an O vacancy near the interface of SiO2 on Si3N4, 0.4 Å into the amorphous SiO2 from interface 1, at a site bonded to 2 Si
functional: HSE
remark: one site in one model; a metastable level; not converged with the cell's size; this method missed its lab check
+2/+1 CTL referenced to the VBM of amorphous Si$_3$N$_4$: 0.18 eV
(+2/+1) charge transition level below the CBM of amorphous Si$_3$N$_4$: 4.26 eV
+2/+1 CTL referenced to the VBM of amorphous SiO$_2$: 2.60 eV
(+2/+1) charge transition level below the CBM of amorphous SiO$_2$: 4.87 eV

N vacancy in the vicinity of the a-Si$_3$N$_4$/a-Al$_2$O$_3$ interface, a-Si$_3$N$_4$ side, 0.2 Å from interface 2, local coordination 2 Al + 2 Si
functional: HSE
remark: one site in one model; a metastable level; this method missed its lab check
+1/0 CTL referenced to the VBM of amorphous Si$_3$N$_4$: 1.65 eV
(+1/0) charge transition level below the CBM of amorphous Si$_3$N$_4$: 2.80 eV
+1/0 CTL referenced to the VBM of amorphous Al$_2$O$_3$: 3.79 eV
(+1/0) charge transition level below the CBM of amorphous Al$_2$O$_3$: 1.65 eV